third transition state in the aqueous cleavage of the Si-Si bond of SiF-Si across the dimer of a nine-atom cage cut from Si(100) and capped with H (a cluster model of silicon) by HF, 3 further explicit waters, etchant at 1 mol/L, associative path; at this point: H transfer by ωB97M-V/SMD//B3LYP-D4 -> central Si atomic charge (IAO) 1.17 e, IAO partial charge of the leaving silicon atom -0.27 e